Simulation summary

PtCo$_8$ [Cmcm, #63] | r2SCAN+rVV10 | compression modulus: 235 GPa
Al4SnO7 [Pmn21] | r2SCAN+rVV10 | compression modulus: 54 GPa